According to r2SCAN, SrMgZnF6 [P-31c] has a vibrational contribution to the free energy at 50 K of 48 meV/atom, a vibrational contribution to the free energy at 100 K of 46 meV/atom, a vibrational contribution to the free energy at 200 K of 33 meV/atom, a vibrational contribution to the free energy at 298 K of 12 meV/atom, a vibrational contribution to the free energy at 600 K of -95 meV/atom and a vibrational contribution to the free energy at 1000 K of -293 meV/atom.